DFT results

crystal & space group & method & remark & result \\
\hline
Y₂SeBr₂ & R3̄m, no. 166 & r²SCAN+rVV10 & - & mean Bader basin volume (Y) 16.2 Å³; mean Bader basin volume (Se) 30.5 Å³; mean Bader basin volume (Br) 37.1 Å³ \\
CrTiP & P6̄2m, no. 189 & r2SCAN & - & net moment 0.1 μB/atom \\
MgMn₆P₆O₂₄ & P1, no. 1 & r²SCAN+U & - & energy above hull 94 meV/atom; density 3.14 g/cm³ \\
Au₁₅Ag₂Ca₂ & R3̄m, no. 166 & r2SCAN & - & interband ε2 (0.5 eV) 96; interband ε2 (0.75 eV) 29; interband ε2 (1 eV) 21; interband ε2 (1.25 eV) 16; interband ε2 (1.5 eV) 19; interband ε2 (2 eV) 6.5 \\
MoTa₂Hf & Immm, no. 71 & r2SCAN & - & nearest neighbours (Ta–Mo) 2.72 Å; nearest neighbours (Hf–Mo) 2.88 Å \\
Ba4CrAs4 & P42/nmc & HSE06 & - & theoretical least direct gap 0.85 eV \\
Mn2Rh5GeB2 & P4/mbm & r2SCAN & - & electrons per atom (filled shells, Mn 3d) 5.4; band centre from the Fermi level (filled shells, Mn 3d) -3.24 eV; electrons per atom (filled shells, Rh 4d) 8.3; band centre from the Fermi level (filled shells, Rh 4d) -3.34 eV; electrons per atom (filled shells, Ge 4s) 1.3; band centre from the Fermi level (filled shells, Ge 4s) -10.21 eV \\
UY₆O₁₂ & R3̄, no. 148 & r²SCAN shifted to the HSE06 gap & - & onset of direct absorption at 1 per μm 4.56 eV; theoretical onset above band gap 0.80 eV; onset of direct absorption at 10 per μm 5.04 eV; direct absorption at 589 nm 0.00 per μm; efficiency of an ideal solar cell 0.5 μm thick by direct absorption 0.1 % \\
In₂Au₄CaSr & R3̄m, no. 166 & r2SCAN & - & states at the Fermi level 0.40 per eV per atom \\
Zn₂Cu₉La & I4₁/amd, no. 141 & r2SCAN & - & mean Bader basin volume (La) 20.7 Å³; mean Bader basin volume (Cu) 13.5 Å³; mean Bader basin volume (Zn) 12.7 Å³ \\
NdSe2 & P21/c & r²SCAN+rVV10 & 4f levels left out & gap slope with pressure -57.4 meV/GPa; theoretical gap slope with log volume 4.23 eV; theoretical least direct gap slope with log volume 3.13 eV; hydrostatic bulk modulus 73.8 GPa \\
NiPd3Ga & C2/m & r2SCAN & - & states at the Fermi level 0.55 per eV per atom \\
FeMg₃Sc₄ & P4/mmm, no. 123 & r2SCAN & - & states at the Fermi level 0.76 per eV per atom \\
NpCuCsTe₃ & Cmcm, no. 63 & r²SCAN+rVV10 shifted to the HSE06 gap & - & refractive index at 589 nm (along a) 3.07; refractive index at 589 nm (along b) 2.63; refractive index at 589 nm (along c) 3.13 \\
C₂₈H₁₈N₄O₈Zn₂ & P1̄, no. 2 & r²SCAN+rVV10 & - & electrons per atom (filled shells, C 2p) 2.7; band centre from the valence band top (filled shells, C 2p) -4.63 eV; electrons per atom (filled shells, O 2p) 4.8; band centre from the valence band top (filled shells, O 2p) -2.96 eV \\
Y₄CAsS₂ & I4/mmm, no. 139 & r2SCAN & - & nearest neighbours (Y–C) 2.44 Å; nearest neighbours (Y–S) 2.73 Å; nearest neighbours (Y–As) 2.77 Å \\
Ta2Cu3Ge & P63/mmc & r2SCAN & - & interband ε2 (3 eV) 13; interband ε2 (5 eV) 11 \\
SnNi₆Zr & P4/mmm, no. 123 & r2SCAN & - & nearest neighbours (Ni–Ni) 2.61 Å; nearest neighbours (Ni–Sn) 2.61 Å; nearest neighbours (Zr–Ni) 2.62 Å \\
Au₃Pt₂La₂ & C2/m, no. 12 & r2SCAN & - & unscreened plasma energy of free electrons 3.77 eV; least unscreened plasma energy over polarisations 3.11 eV; lowest plasmon 11.42 eV; sunlight absorbed by an opaque piece 47 %; daylight through a 10 nm film 31 %; width of hyperbolic range 0.00 eV \\
NiY₂Ge₃ & Pmm2, no. 25 & r2SCAN & - & energy of formation -0.8 eV/atom \\
WO₅P & Pna2₁, no. 33 & r²SCAN+U & - & mean Bader charge (W) 3.03 e; mean Bader charge (P) 3.94 e; mean Bader charge (O) -1.39 e \\
SrCaU2O8 & R-3m & r²SCAN shifted to the HSE06 gap & - & onset of direct absorption at 1 per μm 4.01 eV; theoretical onset above band gap 0.34 eV; onset of direct absorption at 10 per μm 4.02 eV; direct absorption at 589 nm 0.00 per μm; efficiency of an ideal solar cell 0.5 μm thick by direct absorption 0.0 % \\
alpha-zinc pyrophosphate & - & r2SCAN & - & elastic constant (C11) 200 GPa; elastic constant (C12) 82.8 GPa; elastic constant (C13) 74.0 GPa; elastic constant (C22) 222 GPa; elastic constant (C23) 85.7 GPa; elastic constant (C33) 150 GPa \\
CeKP₄O₁₂ & P2₁, no. 4 & r²SCAN+U & - & mean Bader charge (K) 0.90 e; mean Bader charge (Ce) 2.37 e; mean Bader charge (P) 3.88 e; mean Bader charge (O) -1.57 e \\
ReTe₂ (rhenium ditelluride) & P1̄, no. 2 & HSE06 & - & theoretical band gap 0.9 eV \\
β-vanadyl phosphate & Pnma, no. 62 & r²SCAN shifted to the HSE06 gap & - & refractive index at long wavelengths 2.03; electronic permittivity 4.13; refractive index at 589 nm 2.13; birefringence at long wavelengths 0.030; birefringence at 589 nm 0.013; Abbe number 14 \\
PbNpO₈Te₂ & C2/m, no. 12 & HSE06 & - & sizes of the largest moments within atomic spheres (Np) 0.83 μB \\
BaPd2Au3 & P6/mmm & r2SCAN & - & resistivity times mean free path along worst axis 19.4 ×10⁻¹⁶ Ω m² \\
RhTlRb₂Br₆ & Fm3̄m, no. 225 & r²SCAN+rVV10 shifted to the HSE06 gap & - & refractive index at long wavelengths 2.41; electronic permittivity 5.83; refractive index at 589 nm 3.49; onset of direct absorption at 1 per μm 1.97 eV; theoretical onset above band gap 0.01 eV; onset of direct absorption at 10 per μm 2.06 eV \\
UAgLiCl₆ & P3̄1c, no. 163 & r²SCAN+U shifted to the HSE06 gap & - & refractive index at long wavelengths 1.84; electronic permittivity 3.39; refractive index at 589 nm 1.88; birefringence at long wavelengths 0.018; birefringence at 589 nm 0.019; Abbe number 25 \\
Sr2ScPt3Ge4 & P-4m2 & r2SCAN & - & permittivity at 633 nm (ε1) -0.03; permittivity at 633 nm (ε2) 15 \\
Pr₂SrSe₄ & I4̄2d, no. 122 & HSE06 & 4f levels left out & theoretical least direct gap 2.51 eV \\